Calculated properties

adsorbate-free Co(0001), reaction Cu(acac)2 → Cu(acac)* + acac* (dissociative adsorption), 0.84 nm² simulation cell by r2SCAN+rVV10 → zero-point energy correction to the reaction energy from the separated reactants to the product -0.11 eV
diamond(100)-(2×1), with one H on each dimer atom, after adsorbing 1.0 O per nm², removal of one surface atom as CH(g), 1.01 nm² cell by RPBE//r2SCAN+rVV10 (remark: not checked against measurements; a rebuilt layer, which a real surface needn't reach; an upper bound) → energy required for removal at the least strongly held site found, any ligands being taken from the surface 7.71 eV
dissociation of adsorbed CH₂CH into adsorbed C₂H₂ and H on the Al/Ru-terminated RuAl(110) surface by harmonic transition-state theory on r2SCAN+rVV10//rev-vdW-DF2 (remark: the same calculation in rev-vdW-DF2 missed its lab check on barriers; the saddle is mainly another motion than the bond's breaking; the slab's lower magnetic state isn't used) → log10 of the rate constant of the forward reaction in s⁻¹ at 200 °C 9.8, log10 of the rate constant of the forward reaction in s⁻¹ at 300 °C 10.3, log10 of the rate constant of the forward reaction in s⁻¹ at 400 °C 10.6, log10 of the reverse rate constant in s⁻¹ at 300 °C, per site at unit coverages 1.1
bare NiSi(010), in the setting Pnma, whose b is the shortest axis, C atom (bonded to 3 H and B) of intact adsorbed BMe3, coverage 0.89 per nm² by r2SCAN on r2SCAN+rVV10 geometries (remark: the thin slab distorts; the surface is metastable, as it has a lower form) → ground-state Bader charge of C -0.65 e, Bader charge on C in the core-hole state, including the charge of the hole -1.38 e, core-hole-induced increase in the adsorbate's Bader electron count (overestimates CT) 0.51
Mn substituting for Al at the Σ3 (112)[1-10] symmetric tilt grain boundary in L12 Al3Sc, 0.61 solute atoms per nm² by PBEsol → magnetic moment of the Mn impurity 3.33 μB
the gas-phase ligand exchange NbI5 + BCl3 → NbClI4 + BCl2I by transition-state theory with Eckart tunneling on PBE0-D3(BJ)//ωB97X-D3(BJ) (remark: not checked against measurements) → log₁₀ of the rate coefficient in cm³ molecule⁻¹ s⁻¹ at 100 °C in the high-pressure limit -17.8, log₁₀ of the rate coefficient in cm³ molecule⁻¹ s⁻¹ at 200 °C in the high-pressure limit -17.2, log₁₀ of the rate coefficient in cm³ molecule⁻¹ s⁻¹ at 300 °C in the high-pressure limit -16.8, log₁₀ of the rate coefficient in cm³ molecule⁻¹ s⁻¹ at 400 °C in the high-pressure limit -16.5
hydroxylated α-quartz SiO₂(0001) (9.7 geminal silanols/nm²), etch step (*O)SiF3 + CH3F(g) → *OCH3 + SiF4(g) (CH3F breaking the last Si-O back bond; once the site has reacted with 1 HF), lateral cell size: 1.44 nm² by transition-state theory on HSE06-D3(BJ)//r2SCAN+rVV10 (remark: r2SCAN+rVV10 missed its lab check on barriers; other bonds change too) → log base 10 of the number of barrier crossings per second per open site from the gas at 25 °C and 1 Torr -67.4, log base 10 of the number of barrier crossings per second per open site from the gas at 250 °C and 1 Torr -38.0, log base 10 of the number of barrier crossings per second per open site from the gas at 600 °C and 1 Torr -22.2, log10 of the rate constant in s⁻¹ for reaction from the adsorbed state at 25 °C -63.3, log10 of the rate constant in s⁻¹ for reaction from the adsorbed state at 250 °C -31.9, log10 of the rate constant in s⁻¹ for reaction from the adsorbed state at 600 °C -15.1
Mn substituting for Si at the coincidence interface of tetragonal MoSi₂(110) with N-terminated TiN(111), 1 solute per 0.71 nm², 4:9 surface unit cell match, twist angle 0.1°, TiN strain 0.9% and 0.6% by r2SCAN (remark: not checked against measurements; an idealized interface, with no sites tried inside the TiN; the solute relaxes over 1 Å off that site) → impurity segregation energy at the most favourable site with respect to a substitutional lattice site in bulk MoSi₂ (negative = exothermic) -1.40 eV
bare Al(111) substrate, ordered monolayer of the phosphonic acid C18H39O3P (R-PO(OH)2 → RPO3H* + ½ H2, R = octadecyl), 1-molecule cell, 3.63 molecules/nm² by rev-vdW-DF2 → N_gauche in the tails 0 per cell, average number of bonds between adsorbate and surface, Nb 2 per molecule, average distance from the adsorbate's O to the surface Al atoms it is bonded to 1.95 angstrom
the reaction MoCp(CO)2(NO)* → Mo(cyclo[CCHCHCHCH])(CO)2(NO)* + H* on Mo(110) precovered with 11.4 O per nm², 1.75 nm² cell by rev-vdW-DF2 (remark: this method missed its lab check on clean surfaces' barriers; the layer rearranges into a higher form than its reference, and a lower one may exist; the layer has a lower arrangement that the search missed) → Ea from the adsorbed reactant 1.37 eV
gaseous Ru(acac)(CO), name: (acetylacetonato)(carbonyl)ruthenium by binary-encounter-Bethe (BEB) theory on Hartree-Fock orbitals with an ωB97M-V threshold (remark: not checked against measurements) → Maxwellian-averaged ionization rate coefficient at an electron temperature of 2 eV 8.1e-16 m³/s
the reaction SiHCl3* → SiCl3* + H* on Si-terminated tetragonal MoSi2(112) precovered with 8.1 Cl per nm², 1.24 nm² cell by rev-vdW-DF2 (remark: this method missed its lab check on clean surfaces' barriers; the surface itself rearranges; the layer has a lower arrangement that the search missed; the layer rearranges into a higher form than its reference, and a lower one may exist; may include a further rebuilding of the surface) → Ea from the adsorbed reactant 2.31 eV
Ti [P6₃/mmc, no. 194], Se substituting for Ti at the unstable stacking fault for 1/3[1̄21̄0] slip on (101̄0) by RPBE on r2SCAN geometries (remark: not checked against measurements) → segregation energy at the site closest to the fault plane (negative = bound) 0.136 eV, E_seg at the most stable site near the fault, negative for binding -0.583 eV
a single Mg adatom at a B step (with a triangular microfacet) of Pd(111) by RPBE (remark: the slab's magnetism may be an artefact) → adatom energy at the step bottom relative to the terrace -0.666 eV
clean wurtzite ZnO(101̄0), Ti atom (in C9H21O3Ti; bonded to 3 O, and to 2 O and Zn of the surface) of the adsorbed product of the step Ti(OiPr)4 → Ti(OiPr)3* + OiPr*, surface coverage 0.75 nm⁻² by r2SCAN ΔSCF on r2SCAN+rVV10 geometries (remark: not checked against measurements; the product may have lower forms; less sure for a transition metal in a compound) → initial-state part of the Ti 2p3/2 shift (relative to Ti bonded to 4 O in gaseous Ti(OiPr)4) 2.27 eV
amorphous multicomponent oxide with In, Ga and Zn cations in a mole ratio of 3:1:1, Zn atom (neighbours O at 1.96, 1.99 and 2.04 Å; H at 1.60 Å; nearest metal In at 3.06 Å; 1.6 Å from the defect) at an O vacancy holding one H (charge -1; as H on metal; the missing O was bonded to 2 In and 2 Zn; nearest metals Zn at 1.7 Å, In at 2.2 Å, Zn at 2.3 Å, In at 2.6 Å and Zn at 3.7 Å) by HSE06 ΔSCF on r2SCAN geometries (remark: not checked against measurements; a learned potential made the glass; it may ionize in a larger cell; metals trap two of the electrons, and in HSE06 such forms are almost never as stable as charge +1; without the cell's charged background, about 0.2 eV higher per unit of positive charge) → Zn 2p chemical shift in binding energy, referenced to the average of all Zn sites in the defect-free film -0.34 eV
clean AlSb(110), reaction CCl4(g) → CCl3* + Cl* (dissociative adsorption; CCl3 goes to the Sb atom and Cl to the Al atom) at two bonded surface atoms (bare Al and bare Sb), 1.61 nm² cell by ωB97M-V//r2SCAN+rVV10 (remark: not checked against measurements) → adsorption energy before reaction (negative if bound) -0.49 eV, reaction energy ΔE, separated reactants → product -2.70 eV
amorphous In-Ga-Zn oxide (In:Ga:Zn = 2:3:1), Ga atom (neighbours O at 1.84, 1.90 and 1.91 Å; H at 1.53 Å; nearest metal Ga at 2.87 Å; 1.53 Å from the defect) at an O vacancy with one H 3.9 Å away (charge -1; as H on metal; the missing O was bonded to 1 In, 2 Ga and 1 Zn; the metals nearest to the vacant site are Zn at 1.5 Å, Ga at 1.8 Å, Ga at 2.1 Å, Zn at 2.6 Å and In at 3.6 Å) by LAK on r2SCAN geometries (remark: such values missed their lab check; a learned potential made the glass; metals trap two of the electrons, and in HSE06 such forms are almost never as stable as charge +1) → ⁷¹Ga C_Q -37.7 MHz, EFG tensor asymmetry 0.80
TiSi₂ [Fddd, no. 70], Sn randomly substituted for Si, 11.9 defects per 100 lattice sites, i.e. 18% of the Si sublattice, static lattice, directionally averaged by LDA + Kubo-Greenwood on PBEsol geometries (remark: over 15% unsure, as the sampled cells differ; the extrapolation to zero broadening is over 20% unsure) → residual resistivity ρ0 20.1 μΩ·cm, ρ_res/c (c = defect concentration) 1.7 μΩ cm per % of sites
MgAl₂O₄ [Fd3̄m, no. 227], spinel, [111] tension, all other stress components relaxed by PBEsol → true stress at 1% tensile strain 3.43 GPa, true stress at 2.5% tensile strain 8.48 GPa, true stress at 5% tensile strain 16.6 GPa, true stress at 7.5% tensile strain 24.3 GPa, true stress at 10% tensile strain 31.4 GPa, true stress at 12.5% tensile strain 37.3 GPa
MgO [Fm-3m], interstitial O, charge 0, D3d symmetry, local vibrational mode: the only one, mainly a stretch of O-O by PBEsol at r2SCAN's lattice (remark: its lab check passed, but had no case like this) → harmonic vibrational wavenumber 1088 cm⁻¹
cubic Sc₂O₃ [Ia3̄, no. 206], scandium-vacancy-assisted migration of scandium-site magnesium, path: the lowest for long-range travel, charge -4 by r2SCAN (remark: the pair may not be bound; a rival form or path lies close; not checked against measurements) → migration volume ΔVm = ∂Em/∂P 3.2 Å3, biaxial strain sensitivity of the activation energy for migration, (001) plane, tension positive, signed minimum over orientations -180 meV/%, highest slope of migration energy vs. tensile biaxial strain in the (001) plane among hop orientations 93 meV/%, smallest signed change in migration barrier per unit tensile strain over all orientations, uniaxial stress along [110] -98 meV/%, highest change in migration barrier per unit tensile strain over all orientations, uniaxial stress along [110] 58 meV/%
H-covered Si(111), reaction GeCl2(g) + H* → GeHCl2* (insertion in a surface bond) at a surface Si atom, 1.15 nm² cell by ωB97M-V//r2SCAN+rVV10 with a CCSD(T) cluster correction (remark: not checked against measurements) → Ea from the adsorbed state 1.13 eV, apparent activation energy (TS relative to the separated reactants) 0.78 eV, Ea,rev 1.74 eV, ΔE‡_overall, largest rise from any state to a subsequent one 1.13 eV
(1̄11) facet of monoclinic HfO₂ hydroxylated to 2.3 terminal and 2.3 bridging OH sites per nm², band of the symmetric C-H stretch of CH2 bonded to Al and C (one mode per cell) at the reacting site after the step O-H* + AlEt3 → O-AlEt2* + C2H6, slab model with a cell area of 1.3 nm² by r2SCAN+rVV10 (remark: the product may have lower forms) → average interatomic distance in the bonds that stretch 1.099 angstrom, interatomic force constant along the bond axis, from the Cartesian Hessian 28.6 eV/Å²
one Sr atom on suspended single-layer 1H-MoS₂ with one O substituting for S on the upper side, adsorption geometry, approach from the underside by r2SCAN+rVV10 → Bader charge of Sr 1.58 e, minimum Sr–S distance 2.77 angstrom, minimum Sr–Mo distance 3.55 angstrom
substitutional C on the O site near the amorphous Al₂O₃/bixbyite In₂O₃(001) interface, 2.5 Å from interface 1, on the bixbyite In₂O₃ side by r2SCAN (remark: one site in one model; a metastable level in HSE06; the defect moves or rebonds away from this site; includes a wider rearrangement of the stack; an unsure charge correction; the same calculation in HSE06 missed its lab check) → position of the +6/+4 defect level above the bixbyite In₂O₃ valence band maximum 1.36 eV
TiSi₂O₆ glass, reaction Si-O + H2O → Si-OH + H-O of one molecule with one Si-O bond, one reaction site chosen for a low transition state: 1.61 Å bond, attacked Si 4-fold coordinated by O, leaving O linked to 1 Si and 2 Ti, making angles of 111° and 138° with the bond by rev-vdW-DF2 on r2SCAN+rVV10 geometries (remark: barely checked against measurements; a learned potential made the glass; other bonds change too; probably about 0.2 eV too low, to judge by coupled cluster on molecules; the search is unsure in glasses with a metal; includes the molecule's move from another atom, where it may react more easily; the attacked bond doesn't fully break) → E_act with respect to the molecule's most favorable state next to the bond 0.80 eV
F adatoms on Al/Cu-terminated η2-CuAl(001), axes b < c < a, periodic surface cell of 1.23 square nanometres by rev-vdW-DF2 (remark: not checked against measurements; the surface itself rearranges) → integral formation energy per adsorbate at 6.5 nm⁻², referred to gaseous F₂ -4.41 eV
calcium and silicon co-doped GaN, hexagonal BN-like polymorph with planarity enforced, 8.33% and 8.33% of cation sites respectively, film constrained in plane to the (0001) net of the wurtzite phase, equibiaxial strain 0%, alloy modeled by one Ga₄₀Ca₄Si₄N₄₈ SQS by HSE06 on r2SCAN+rVV10 geometries (remark: not checked against measurements) → ΔE relative to the wurtzite film 552.4 meV per formula unit
CO(ads) on O-precovered Ir(211) with an O areal density of 5.5 × 10^14 cm⁻², periodic surface cell of 1.09 square nanometres by rev-vdW-DF2 → net atoms-in-molecules (AIM) charge of the adsorbate -0.06 e, change in surface work function after adsorption 0.15 eV, highest harmonic vibrational frequency of the adsorbate 2032 cm⁻¹
β-Ga₂O₃, potassium at the gallium position (KGa), q = -2 defects on Ga(oct) sites at 1E20/cm³, excl. free-carrier scattering, directional avg. by r2SCAN + T-matrix and Boltzmann transport (remark: this method missed its lab check on dopants that give free carriers; the defect's scattering is probably a little low) → phonon thermal conductivity at 300 K with defect-induced force-constant changes but no mass difference 13.8 W/(m·K)
ZrSi₂ [Cmcm, no. 63], lanthanum at the zirconium position (LaZr) by r2SCAN (remark: not checked against measurements) → solution energy of La relative to bulk La and bulk Zr 1.84 eV